Calculations on ordered AlP0.5As0.5 [Pmm2] with PET-OMAD-S (machine-learned potential) yield a relative energy taking the P-4m2 atomic ordering with 22% unlike-species pairs as zero of 0.057 meV atom⁻¹.